amorphous mixed oxide of indium, gallium and zinc in the atomic proportions 1:3:6, Ga atom (with a share of the trapped electrons; neighbours O at 1.88, 1.91 and 1.92 Å; nearest metal Zn at 2.56 Å; 1.56 Å from the defect) at an O vacancy (charge 0; the missing O was bonded to 1 Ga and 3 Zn; nearest metals Zn at 1.4 Å, Ga at 1.6 Å, Zn at 2.4 Å, Zn at 2.6 Å and Zn at 3.3 Å) / HSE06 on r²SCAN geometries (remark: such values missed their lab check; a learned potential made the glass; includes a lasting rearrangement of the glass) / ⁷¹Ga QCC (C_Q): -20.0 MHz / electric field gradient asymmetry parameter: 0.27
HCOOH* → COOH* + H* on Mo(321) precovered with 1.2 C$_6$H$_6$/nm², 1.67 nm² cell / r²SCAN+rVV10//rev-vdW-DF2 (remark: not checked against measurements) / energy of reaction with all species adsorbed separately: -0.68 eV
fluorinated monoclinic HfO2(-111), with 18.3 F per nm², after adding 6.1 HF per nm², one impact of a neutral 50 eV Ar atom, incident along the normal, on a line that passes 1.12 Å from H 2.2 Å below the top and 0.58 Å from O 2.9 Å below the top, slab at 0 K, depths below the host's highest atom, negative above it / r²SCAN molecular dynamics (remark: the total energy wasn't well conserved; one trajectory, not a mean) / slab kinetic energy at 0.8 fs: 0.00 eV / slab kinetic energy at 5 fs: 0.00 eV / slab kinetic energy at 9.2 fs: 0.00 eV / slab kinetic energy at 13.4 fs: 0.00 eV / slab kinetic energy at 17.6 fs: 0.01 eV / slab kinetic energy at 21.8 fs: 0.01 eV
first transition state for In–N bond cleavage in In(OH)$_2$(H$_2$O)-NH$_2$ (InN cluster model) by HCl in water, 3 further explicit waters, etchant at 1 mol/L, its parts already together, a path on which the metal first binds the new group; at this point: In-Cl forms / ωB97M-V/SMD//B3LYP-D4 / Wiberg bond index (WBI) for the In-N bond to the departing group: 0.32 / Wiberg bond order (WBO) of the forming indium–chlorine bond: 0.30
Ge(100)-(2×1) with one SH and one H coadsorbed on each dimer in a non-alternating arrangement along the row, C atom (in C2H6Al; bonded to 3 H and Al; one of 2 alike) of the adsorbed product of the step S-H* + AlMe3 → S-AlMe2* + CH4, coverage 0.78 per nm² / PBEsol ΔSCF on r²SCAN+rVV10 geometries (remark: its lab check passed, but had no case like this; the product may have lower forms) / C 1s BE (vs. E$_{vac}$ of the adsorbate-free surface, one-point calibration to experiment): 288.19 eV
surface reaction CH$_3$NH$_2$_ads → CH$_2$NH$_2$_ads + H_ads on tetragonal MoSi$_2$(110) terminated by both Mo and Si atoms / optB88-vdW//rev-vdW-DF2 (remark: not checked against measurements) / energy of reaction with all species adsorbed separately: 0.48 eV
monoclinic (P21/c) HfO2 with Ba on 6.25% of the cation sites and Mo on 6.25% of the cation sites, stress-free, one quasi-random Hf28Ba2Mo2O64 cell / r²SCAN+rVV10 / mean bond length around Mo: 1.892 Å
Te-site-doped 2H-MoTe$_2$ (P63/mmc) with an atomic ratio F/(Te + F) of 1% (2.6×10²⁰ cm⁻³), bulk layered crystal, periodic array of neutral dopants, at the undoped r2SCAN+rVV10 lattice, site symmetry m, no spin-orbit coupling / LAK on r²SCAN+rVV10 geometries (remark: not checked against measurements; another form is close in energy, and other methods may prefer it) / CBM weight on F: 0.2 % / minority-spin CBM minus majority-spin CBM: -0.001 eV
bare Cu2O(111), surface Cu atom (bonded to O, and to 2 C of the adsorbate; 0.4 Å below the adsorbate-free surface's top heavy atom) beside intact adsorbed Ru(EtCp)2, coverage 0.81 per nm² / r²SCAN ΔSCF on r²SCAN+rVV10 geometries (remark: its lab check passed, but had no case like this; another termination may be more stable; the surface is metastable, as it has a lower form; its calibration, in a metal, may not carry over; less sure for a transition metal in a compound) / Cu 2p3/2 BE (vs. E$_{vac}$ of the adsorbate-free surface, one-point calibration to experiment): 937.91 eV
gaseous SiCl(OH)2, name: chlorodihydroxosilicon / binary-encounter-Bethe (BEB) theory on G0W0 levels//ωB97X-D3(BJ) (remark: not checked against measurements) / electron-impact TICS at 70 eV: 10.1 Å² / electron-impact TICS at 100 eV: 9.91 Å² / electron-impact TICS at 200 eV: 8.01 Å² / electron-impact TICS at 500 eV: 4.77 Å² / electron-impact TICS at 1000 eV: 2.91 Å²
Al(N(CH3)2)2(Me-amd) adsorbed on Al-terminated NiAl(100), Me-amd: N,N'-dimethylacetamidinate / rev-vdW-DF2 (remark: this method missed its lab check on binding energies) / harmonic Gibbs free energy of adsorption at 10 Pa and 200 °C: -2.15 eV / harmonic Gibbs free energy of adsorption at 10 Pa and 300 °C: -1.76 eV / harmonic Gibbs free energy of adsorption at 10 Pa and 400 °C: -1.38 eV
second transition state in the aqueous cleavage of the B-O bond of B(OH)F-OSi(OH)3 (a cluster model of borosilicate glass) by F⁻ with NH4⁺, 3 further explicit waters, etchant at 1 mol/L, its parts already together, associative path; at this point: H transfer / ωB97M-V/SMD//B3LYP-D4 / Wiberg bond index (WBI) for the B-O bond to the departing group: 0.63 / charge of the central B in Knizia's intrinsic atomic orbital scheme: 1.02 e / leaving-oxygen IAO charge: -0.81 e
α-cristobalite SiO2(101) with 4.9 single silanols per nm², band of the C-C stretch of CH3 bonded to C (mixed with the antisymmetric N-C stretch of CH2 bonded to C and N; rock of CH3 bonded to C; one mode per cell) at the reacting site after the step O-SiMe3* + SiH2(NEt2)2 → O-SiH2(NEt2)* + SiMe3(NEt2) (earlier: SiMe3(NMe2) binds at O-H and loses NMe2 as HNMe2), 1.6 nm² cell / DFT (PBEsol) (remark: not checked against measurements; the product may have lower forms) / IR band intensity per simulation cell (electric field along the surface normal): 0.0 km/mol
amorphous In-Ga-Zn oxide (In:Ga:Zn = 3:2:1), In atom (bonded to 6 O; 2.56 Å from the defect) at interstitial H (charge -1; as a hydroxyl; nearest metals In at 2.6 Å, Ga at 2.6 Å, In at 2.6 Å, In at 2.6 Å and Ga at 2.9 Å) / HSE06 on r²SCAN geometries (remark: such values missed their lab check, which had only other elements; a learned potential made the glass; it may ionize in a larger cell; metals trap two of the electrons, and in HSE06 such forms are almost never as stable as charge +1) / indium-115 quadrupolar coupling C_Q: 247 MHz
amorphous In-Zn-O with In:Zn = 5:1, O atom (neighbours In at 2.06 Å (which has 5 O), In at 2.10 Å (5 O), In at 2.15 Å (6 O)), defect-free, quenched sample 3 / r²SCAN ΔSCF (remark: not checked against measurements; a learned potential made the glass) / O 1s core-level binding energy shift relative to the O average in the defect-free film: -0.10 eV
amorphous In-Zn-O with In:Zn = 1:1, In atom (bonded to 6 O at 2.11 to 2.31 Å) (the lower in coupling of 2 such), defect-free, quenched sample 5 / LAK on r²SCAN geometries (remark: such values missed their lab check, which had only other elements; a learned potential made the glass; the sign means little, as η is near 1) / indium-115 quadrupolar coupling C_Q: -99 MHz
4H-silicon carbide, complex formed by B replacing Si and vanadium replacing Si, 4H polytype, charge -1, spin 1/2, on the hexagonal site of Si and the quasi-cubic site of Si, about C1 symmetry, nucleus: V with 4 C at 1.95 to 2.02 Å, part of the defect and with the most spin / DD-PBE0 on HSE06 geometries (remark: not checked against measurements; the sign means little, as η is near 1) / ⁵¹V nuclear quadrupole coupling constant (NQCC): -6.00 MHz
oxidation of the Ge–Ge bond in the Ge model cluster Ge(OH)$_2$F-GeH$_3$ by aqueous H$_2$O$_2$, 3 further explicit waters, etchant at 1 mol/L, multistep oxidation / LC-ωPBE-D3(BJ)/SMD//B3LYP-D4 (remark: this method missed its lab check; in ωB97M-V/SMD it lies below a neighboring minimum, so is no barrier from that side) / G(TS1) − G(separated reactants) for Ge–O bond formation with H transfer at 25 °C: 50.0 kJ/mol
amorphous In-Ga-O with In:Ga = 1:5, O atom (bonded to 1 In and 2 Ga; 3.78 Å from the defect) at interstitial H (charge -1; as H on metal; nearest metals Ga at 1.5 Å, Ga at 2.6 Å, Ga at 2.7 Å, In at 2.8 Å and Ga at 3.1 Å) / r2SCAN meta-GGA (remark: not checked against measurements; a learned potential made the glass; usually not the lowest form at this charge; includes a lasting rearrangement of the glass; without the cell's charged background, about 0.2 eV higher per unit of positive charge; with the core hole its sign may differ) / O 1s binding energy shift in the initial-state approximation, relative to the O mean in the pristine film: -0.20 eV / change in the atom's initial-state O 1s binding energy on introducing the defect: 0.04 eV
PtAl$_2$ (platinum dialuminide) [No. 225], Au diffusion via vacancies, on Al's site, paired with a vacancy of Al / RPBE on r²SCAN geometries (remark: not checked against measurements) / E$_b$(solute–vacancy), with E$_b$ > 0 for attraction: 0.06 eV
one N$_2$ molecule on monolayer h-BN (free-standing) with a bicyclic 10-atom pore, one H on each of its 8 edge atoms, the relaxed defect's two sides differ, and one is called the upper / rev-vdW-DF2 on r²SCAN+rVV10 geometries (remark: r2SCAN+rVV10 missed its lab check on the few such cases measured) / adsorption energy (in its physisorption well on the upper side on the way in, negative if bound): -0.110 eV
amorphous In-Ga-O with In:Ga = 1:1, O atom (bonded to 2 In and 1 Ga; 3.64 Å from the defect) at interstitial H (charge +1; as a hydroxyl; nearest metals Ga at 2.4 Å, Ga at 2.5 Å, In at 2.6 Å, In at 2.6 Å and In at 2.7 Å) / HSE06 on r²SCAN geometries (remark: such values missed their lab check; a learned potential made the glass; the sign means little, as η is near 1) / C_Q(¹⁷O): 3.98 MHz
hydroxylated (0001) surface of α-Al$_2$O$_3$ with a bridging OH density of 15.3 nm⁻², reaction O-H* + TaCl5 → O-TaCl4* + HCl (first ligand exchange), 1.37 nm² cell / rev-vdW-DF2//r²SCAN+rVV10 (remark: r2SCAN+rVV10 missed its lab check on barriers; a lower path may exist; the path ends above the lowest product, and the step's own rise may be far lower) / energetic span δE, max(E$_j$ − E$_i$) with state j after state i, desorption included: 0.89 eV
nitrogen vacancy (V_N) in the vicinity of the Al$_2$SiO$_5$/GaN(0001) interface, 0.8 Å into the GaN from interface 2, the N face, (000-1), of GaN against Al2SiO5 / r2SCAN meta-GGA (remark: one site in one model; one charge is only metastable; includes a wider rearrangement of the stack; the same calculation in HSE06 missed its lab check) / defect transition level (+1/0) above E$_V$ of GaN: 2.80 eV / defect transition level (+1/-1) above E$_V$ of GaN: 2.77 eV / defect transition level (0/-1) above E$_V$ of GaN: 2.73 eV